## GeV₃OS₄ (space group P1̄)
r²SCAN+rVV10 results
calculated band gap: 0.0 eV

## Ca₃GeS (space group Cmcm)
r²SCAN+rVV10 results
shear modulus: 24 GPa
Young's modulus: 62 GPa